Calculated properties

## SiH3SiH2(a) → SiH3(a) + SiH2(a) on the molybdenum (111) surface
rev-vdW-DF2 results
Si-Si distance in the transition state (breaking bond): 2.65 Å
magnitude of the transition state's imaginary frequency (rigid slab): 143 cm-1
net Bader charge on the adsorbate in the transition state: -0.71 e
zero-point correction to the forward barrier: -0.04 eV

## gaseous Mo(C2H4)(CO)3, name: tricarbonyl(ethylene)molybdenum
ωB97M-V//ωB97X-D3(BJ) results
ground-state spin multiplicity: 1

## amorphous 3:1:2 indium-gallium-zinc oxide, O atom (neighbours Ga at 1.86 Å (which has 5 O), Zn at 1.94 Å (4 O), Ga at 2.00 Å (5 O), Zn at 2.08 Å (4 O)), pristine, quenched model 2, 1 eV broadening, energies calibrated against the measured ZnO peak
r²SCAN with a full core hole results
remark: not checked against measurements; a learned potential made the glass
peak cross-section of the O K-edge absorption (1st of 3 peaks): 1.25 Mb
peak cross-section of the O K-edge absorption (2nd of 3 peaks): 0.74 Mb
peak cross-section of the O K-edge absorption (3rd of 3 peaks): 0.49 Mb

## the aqueous reaction HF + Si(SiH3)4 → SiF(SiH3)3 + SiH4, undissociated molecules at 1 mol/L in pure water, no explicit solvent
ωB97M-V/SMD//B3LYP-D4 results
remark: checked against only a few measurements; the continuum hydrates HF too weakly
Gibbs energy of reaction at 25 °C: -78.7 kJ/mol
electronic energy of reaction: -68.6 kJ/mol

## single iridium atom on the (111) face of silver, unreacted adsorbed state
RPBE results
remark: the same calculation in r2SCAN+rVV10 missed its lab check
binding energy against the free atom (positive if bound): 2.59 eV

## Cu2O(100) model of the Cu native oxide, with 5.6 bridging OH sites per nm², MoCl5 adsorbed on a full inhibitor layer of aniline (bound by aniline + OH* → C6H6N* + H2O; 4.2 per nm²), less one molecule per cell,, 1.43 nm² of surface per supercell
r²SCAN+rVV10 results
remark: the adsorbed precursor is ionized, so this holds only at about one per cell
shortest distance from the molecule's Cl to an inhibitor's H: 2.49 Å
shortest distance from the molecule's Cl to the surface's H: 2.20 Å
height of the precursor's Mo above the undisturbed layer's top heavy atom: -0.9 Å
net Bader charge of the adsorbed molecule: -0.89 e

## the aqueous cleavage of the Ti-O bond of Ti(OH)2F-OTi(OH)3 (a cluster model of TiO2) by HCl, 3 further explicit waters, etchant at 1 mol/L, its parts already together, a path on which the metal first binds the new group
PBE0-D3(BJ)/SMD//B3LYP-D4 results
remark: this method missed its lab check; the change with temperature is unreliable; the metal has fewer neighbors than in many solids, so may react far more easily than its film; the metal may hold too few waters; ωB97M-V's barriers on metals are below measured ones; forms with a further bridge, which can be much lower, were left out
log10 of the Eyring rate per bond in s⁻¹ (80 °C, 1 mol/L of preassociated etchant): 7.8

## LiCaGe2 [Pnma], structure optimized with r2SCAN, axes chosen so that c > a > b
r²SCAN+SOC results
ballistic conductance per area (across the (111) plane): 0.320 ×10¹⁵ S/m²